Calculated properties

Formula; Symmetry; Case; experiment; Functional; Remark; Result
zinc-blende AlAs; F-43m, No. 216; -; smallest direct gap 2.95 eV (cubic); GW (G0W0 from PBE); -; calculated min. direct gap 2.760 eV
ordered Sn₀.₂₅Si₀.₇₅; P3m1, No. 156; on the lattice of GeSi3; -; PET-MAD-S 1.6 (machine-learned potential); -; bulk modulus B 120 GPa
TaWTiN₃; Cm, No. 8; -; -; PBE; doubtful; average DOS within approximately ±0.2 eV of the Fermi level 0.093 states/eV per atom
AgTaS3; Amm2; -; AgTaS3 (phase not stated): density 6.82 g/cm³ (orthorhombic, layered); PBEsol; -; "D_calc 6.738 g/cm^3; mean distance to the closest neighbouring atom 2.414 Å; lattice constant a 4.167 Å; length of lattice vector b 7.575 Å; cell length c 6.011 Å; Ag-site bond length averaged over the 11 nearest neighbours 3.131 Å"
Cs₆CoZnCl₁₀; I-42m, No. 121; at 1.5 GPa; -; PBEsol; -; average volume per atom 30 Å3/atom
In2GaAs2Sb; P3m1; -; -; PBEsol; -; average volume per atom 28 Å3/atom
Mn₂FeNi₉; P4/mmm, No. 123; -; -; WC; -; net magnetization 1.2 μ_B/atom
ordered Ge₁.₅Si₁.₅N₄; Cc, No. 9; -; -; HSE06@PBE; -; calculated E_gap 5.0 eV